Simulation summary

At the SevenNet-0 (machine-learned potential) level, NiPtF6 [R-3, No. 148] ((10-10) biaxial strain, ε = -0.75%) shows a ΔE vs. the undeformed cell of 0.331 meV/atom and an average in-plane stress (σ_xx + σ_yy)/2 (tensile > 0) of -0.544 GPa.

According to TM, BeZn3Te4 [P-43m, No. 215] ((001) biaxial strain, ε_∥ = +3%, ε_⊥ = 0) has a ΔE vs. the undeformed cell of 16.24 meV/atom and an average in-plane stress (σ_xx + σ_yy)/2 (tensile > 0) of 3.268 GPa.

At the DFT (r2SCAN) level, ZnCd2Se3 [P3m1, No. 156] (uniaxially strained by -3% along [0001]) shows a ΔE vs. the undeformed cell of 5.414 meV/atom and a uniaxial stress (+ tensile, − compressive) of -2.110 GPa.

According to MACE-MPA-0 (machine-learned potential), MgZnSe2 [P3m1, No. 156] (uniaxially strained by -3% along [0001]) has a ΔE vs. the undeformed cell of 4.932 meV/atom and a uniaxial stress (+ tensile, − compressive) of -1.981 GPa.